Simulation summary

shorted capacitor of polar (Pca21) Hf0.5Zr0.5O2 (001) on Ti-ended TiN(111) and under Al(111), 8 cation planes thick, ordered alloy, rock-salt TiN and fcc Al strained to fit the film, abrupt single-domain model, polarization counted from cubic fluorite, polarized toward the top interface by r2SCAN+rVV10 (remark: not checked against measurements; the top electrode is strained by up to 6.9%; an electrode reconstructed) → zero-field P$_z$ of the mid-film structure (cubic fluorite reference) 61.1 μC/cm², D-field in the middle of the film 63.0 μC/cm², out-of-plane strain at the film centre with respect to bulk constrained to the same in-plane lattice -0.4 %
cleavage of the Ge–Si bond by aqueous OH⁻ in the GeH$_2$(SiH$_3$)-SiH$_3$ cluster model of SiGe, cluster-continuum, 1 added explicit waters, etchant at 1 M, direct pathway without adduct intermediate by r2SCAN-D4/SMD//B3LYP-D4 (remark: this method missed its lab check; with so few waters the separated reactants lie too high, so the etchant seems too reactive) → complexation free energy at 25 °C (reactant complex minus separated reactants) 25.3 kJ mol⁻¹, Gibbs free energy of the first transition state (Ge-O bond formation and Ge-Si bond cleavage) relative to the separated reactants at 25 °C 83.3 kJ mol⁻¹, relative free energy of the post-cleavage intermediate carrying a new group on its center (25 °C, sum of isolated reactants set to zero) 77.4 kJ mol⁻¹, G(TS2) − G(separated reactants) for H transfer at 25 °C 82.2 kJ mol⁻¹, G(product complex) − G(separated reactants) at 25 °C 23.2 kJ mol⁻¹
Al/P co-substituted Pca2₁ HfO$_2$ (Al on 3.12% of cation sites, P on 3.12% of cation sites), 0 GPa, Hf$_{30}$AlPO$_{64}$ quasirandom supercell, single configuration by r2SCAN+rVV10 (remark: a more distorted form of the stress-free polar phase is lower) → average Z*$_{Born}$(Al) 3.41 e, average Z*$_{Born}$(Hf) 5.18 e, average Z*$_{Born}$(P) 4.15 e, average Z*$_{Born}$(O) -2.55 e
Ru(dmpd)2 adsorbed on Ru(10-11), dmpd: 2,4-dimethylpentadienyl by rev-vdW-DF2 (remark: this method missed its lab check on binding energies) → adsorption free energy in the harmonic approximation at 200 °C and 10 Pa -0.53 eV, adsorption free energy in the harmonic approximation at 300 °C and 10 Pa -0.25 eV, adsorption free energy in the harmonic approximation at 400 °C and 10 Pa 0.03 eV
diffusion of the interstitial H along the Σ9 (221)[1-10] symmetric tilt grain boundary in fluorite CoSi2 by DFT-r2SCAN (remark: not checked against measurements) → segregation energy relative to the same defect in bulk CoSi$_2$ (negative = favourable) -0.70 eV
otherwise clean GaN(10$\bar{1}$0) surface, reaction B(C2H5)3(g) + NH2* → NH(B(C2H5)2)* + C2H6(g) (exchange with a surface group; the two bonds swap partners) at a surface Ga atom, neighbouring N capped by H, 1.32 nm² simulation cell by r2SCAN+rVV10 → product-state bond length of the newly formed B–N bond 1.41 Å
zinc-blende ZnSe (F$\bar{4}$3m, #216), selenium-on-zinc antisite, total spin moment of 1 μB in the +1 charge state and 0 μB in the 0 charge state by DD-r2SCAN (remark: from an extrapolated curve; such barriers missed their lab check, and real ones can be far lower) → ΔE$_b$ for electron capture, q = +1 (classical, from potential energy curves along the configuration coordinate) 0.77 eV
Si-site Mo at the coincidence heterointerface of CoSi$_2$(111) (Si termination) with Ru(0001), solute coverage 1 atom per 0.86 nm², 7:13 coincidence cell, 5.2° rotation, Ru strained 2% and 2% by DFT-PBEsol (remark: the same calculation in r2SCAN missed its lab check; an idealized interface, with no sites tried inside the Ru; the conductor would break within itself first) → Rice-Wang change in work of separation per solute atom, solute on the CoSi$_2$ fracture surface (negative if embrittling) -0.29 eV
ZnO (0001) surface (P6$_3$mc, #186), 20.9 Å wurtzite slab, 1×1 in-plane cell, relaxed, cut plane between layers 1.98 Å apart, Zn/O-terminated, on the O termination, the Zn lying 0.32 Å below the outermost atom by DFT-r2SCAN (remark: may depend on the slab's thickness) → out-of-plane displacement Δz from the bulk site (positive outward) 0.02 Å, in-plane displacement from the bulk position 0.00 Å, partial charge from Bader analysis 1.35 e, minimum Zn-O distance 1.898 Å
otherwise H-passivated Si(001)-(2×1) surface, band of the Ge-H stretch of GeH bonded to Ge and two Si (one mode per cell) at the reacting site before the step Br* + H* → HBr(g) (at the two atoms of one dimer (Ge-Br and Ge-H)), cell area 2.4 nm² by r2SCAN+rVV10 → mean bond distance of the stretching bonds 1.536 Å, k$_∥$ (Cartesian, interatomic, along the bond) 15.4 eV/Å²
amorphous indium gallium zinc oxide with an atomic ratio of In:Ga:Zn = 1:4:1, O atom (bonded to 3 Ga; 2.96 Å from the defect) at interstitial H (charge +1; as a hydroxyl; nearest metals Ga at 2.3 Å, In at 2.5 Å, In at 2.5 Å, Ga at 2.6 Å and Ga at 2.8 Å) by LAK on r2SCAN geometries (remark: such values missed their lab check; a learned potential made the glass) → ¹⁷O quadrupolar coupling constant C_Q 5.47 MHz
α-cristobalite SiO2(101) with 4.9 single silanols per nm², band of the O-H stretch of hydrogen-bonded OH bonded to Si (one mode per cell) at the reacting site before the step O-HfCl3* + NH3 → O-HfCl2(NH2)* + HCl (earlier: HfCl4 binds at O-H and loses Cl as HCl), 1.6 nm² cell by r2SCAN+rVV10 (remark: such values missed their lab check in r2SCAN+rVV10) → harmonic wavenumber 3634 cm-1, harmonic wavenumber with deuterium substituted for hydrogen 2647 cm-1
SiF$_3$ adsorbed on Si-terminated IrSi(011) (axes b < a < c) precovered with 5.1 Cl per nm², surface cell area 1.57 nm² by rev-vdW-DF2 (remark: this method missed its lab check on clean surfaces) → ΔE$_f$ (vs. HF(g), SiH$_4$(g), H$_2$(g)) -4.48 eV, E$_{ads}$ − E$_{ads}$(clean surface), positive if weaker 0.60 eV
the transition state of the gas-phase protolysis Ti(CH3O)2I2 + CH3OH → Ti(CH3O)3I + HI, singlet path by ωB97X-D3(BJ) → length of the breaking Ti–I bond 3.84 Å, MBO of the breaking Ti–I bond 0.11, length of the breaking H–O bond 1.30 Å, MBO of the breaking H–O bond 0.30, forming Ti–O bond length 1.88 Å, Mayer bond order of the developing titanium–oxygen bond 0.73
bare Al(111), ordered monolayer of the phosphonic acid C10H6F17O3P (R-PO(OH)2 → RPO3* + H2, R = 1H,1H,2H,2H-perfluorodecyl), 2.9 molecules per nm², 1 per cell by rev-vdW-DF2 (remark: not checked against measurements; a thicker slab binds a little more weakly) → energy of reaction per attached molecule starting from the unfunctionalised substrate and the gas (negative if downhill) -3.93 eV, grafting energy per unit area from the vapour onto the ungrafted surface (negative = favourable) -11.4 eV/nm²
Al vacancy near the interface of pseudomorphic Al$_{0.25}$Ga$_{0.75}$N on GaN(0001), 1.0 Å inside Al$_{0.25}$Ga$_{0.75}$N, measured from interface 2 with the N-polar (000$\bar{1}$) face of GaN, bonded to 4 N by DFT-HSE06 (remark: one site in one model; a metastable level; the defect moves or rebonds away from this site; this method missed its lab check) → ε(+3/+2) − E$_{VBM}$, GaN 0.93 eV, conduction band minimum of GaN minus the (+3/+2) charge transition level 2.28 eV, ε(+3/+2) − E$_{VBM}$, Al$_{0.25}$Ga$_{0.75}$N 1.15 eV, conduction band minimum of Al$_{0.25}$Ga$_{0.75}$N minus the (+3/+2) charge transition level 2.57 eV
amorphous Ga-Zn oxide (Ga:Zn = 1:2), Ga atom (bonded to 4 O; 3.40 Å from the defect) at interstitial H (charge -1; as a hydroxyl; nearest metals Zn at 2.4 Å, Zn at 2.4 Å, Zn at 2.7 Å, Zn at 2.9 Å and Ga at 3.3 Å) by LAK on r2SCAN geometries (remark: such values missed their lab check; a learned potential made the glass; metals trap two of the electrons, and in HSE06 such forms are almost never as stable as charge +1; includes a lasting rearrangement of the glass) → nuclear quadrupole coupling constant C_Q of ⁷¹Ga -8.8 MHz
SiHCl$_2$(ads) on C54-TiSi$_2$(111) (Si-term., 5.9 I/nm² preadsorbed), surface cell area 1.36 nm² by rev-vdW-DF2 (remark: the surface itself rearranges; an adsorbed state may be short-lived; the layer has a lower arrangement that the search missed) → shortest silicon-silicon bond from adsorbate to surface 2.42 Å, length of the longest Cl-Si bond within the adsorbed species 2.08 Å, Si–H bond length in the adsorbate 1.49 Å
zircon (ZrSiO$_4$), oxygen monovacancy, charge +1, spin 1/2, about Cs symmetry, nucleus: O with 1 Si at 1.63 Å and 2 Zr at 2.16 to 2.23 Å, 3.51 Å from the atom with the most spin, mean of 2 alike by PBEsol on HSE06 geometries (remark: this charge is never the stable one) → Fermi contact hyperfine coupling a$_{iso}$ of ¹⁷O -4.16 MHz, axial component of the ¹⁷O hyperfine tensor, (A∥ − A$_{iso}$)/2 -2.41 MHz, eQV_zz/h at the ¹⁷O nucleus -2.21 MHz, Voronoi spin population of the atom 0.026 electrons
single Ag interstitial in borosilicate glass containing four B per 15 Si atoms, net charge -1, mean of per-cell minimum-energy sites by DFT-r2SCAN (remark: this method missed its lab check; the glass is a bond-switching model) → nearest-neighbor distance of Ag 2.25 Å
amorphous InGaO_x (In/Ga = 1/1), O atom (of those within 4 Å) whose 1s level changes most at an O vacancy holding one H (charge -1; with two electrons trapped on metals) by LAK ΔSCF on r2SCAN geometries (remark: not checked against measurements; a learned potential made the glass; without the cell's charged background, about 0.2 eV higher per unit of positive charge; some sites may ionize in a larger cell; some sites aren't minima in HSE06; some sites include a lasting rearrangement of the glass; most sites are probably less stable than at charge +1) → O 1s XPS binding-energy shift from the element's mean in the defect-free film (33-site average) -0.38 eV, ΔBE(O 1s) relative to the O mean in the defect-free film (min of 33 sites) -1.35 eV, O 1s core-level binding energy shift relative to the O average in the defect-free film (maximum over 33 sites) 1.27 eV, ΔE$_B$(O 1s) averaged over the 10 sites with a first coordination shell of 2 In and 1 Ga, measured from the mean O value in the film without defects -0.51 eV, mean O 1s core-level binding-energy shift over the 4 sites bonded to 3 In (relative to the O mean in the defect-free film) -0.94 eV, ΔE$_B$(O 1s) averaged over the 6 sites with a first coordination shell of 3 In and 1 Ga, measured from the mean O value in the film without defects -0.36 eV
hydroxylated m-HfO$_2$($\bar{1}$11) slab with 2.3 singly coordinated and 2.3 bridge-bonded OH groups per nm² of surface, C atom (in C13H17HfO; bonded to H, 2 C and Hf; one of 8 alike) of the adsorbed product of the step O-H* + Hf(MeCp)2Me(OMe) → O-Hf(MeCp)2(OMe)* + CH4, surface coverage 0.76 nm⁻² by r2SCAN ΔSCF on r2SCAN+rVV10 geometries (remark: not checked against measurements; the product may have lower forms) → core-level C 1s binding-energy shift (relative to C bonded to H, 2 C and Hf in gaseous Hf(MeCp)2Me(OMe), a mean over 4 such atoms) -0.04 eV, initial-state part of the C 1s shift (relative to C bonded to H, 2 C and Hf in gaseous Hf(MeCp)2Me(OMe), a mean over 4 such atoms) 0.85 eV, final-state (screening) part of the C 1s shift (relative to C bonded to H, 2 C and Hf in gaseous Hf(MeCp)2Me(OMe), a mean over 4 such atoms) -0.89 eV
Ti-doped tetragonal ZrO$_2$ (P42/nmc) with 12.5% of the cation sites substituted, epitaxially strained to the (001) plane of the polar phase at -2% biaxial strain, in its own lowest-energy orientation, single Zr$_{28}$Ti$_4$O$_{64}$ SQS by HSE06 on r2SCAN+rVV10 geometries (remark: the same calculation in r2SCAN+rVV10 missed its lab check) → energy relative to the polar orthorhombic Pca2_1 film 6.9 meV per formula unit
third TS in the aqueous-phase acid hydrolysis of the Ge-O bond of Ge(OH)$_3$-OGe(OH)$_3$ (a cluster model of GeO$_2$) with H$_3$O⁺, 4 further explicit waters, etchant at 1 mol/L, associative path; at this point: H transfer by ωB97M-V/SMD//B3LYP-D4 → Ge(central)–O(leaving) Wiberg index 0.39, IAO charge on the central Ge atom 1.75 e, IAO partial charge of the leaving oxygen atom -0.79 e